NbSrCsS4 in P21/m was studied in r²SCAN+rVV10, where its energy above hull equals 0.0 meV/atom, its cohesive energy equals 4.78 eV/atom and its density equals 3.39 g/cm³. Hf2WO4(PO4)2 in Pbcn was studied in DFT-HSE06, where its calculated band gap equals 5.45 eV. Within DFT-HSE06, TlNaSiF6 in P312 is found to have a calculated band gap of 6.70 eV. Within r²SCAN+U, MgGaMoO4 in Imma is found to have a distance to the next valence band of its spin of 0.00 eV.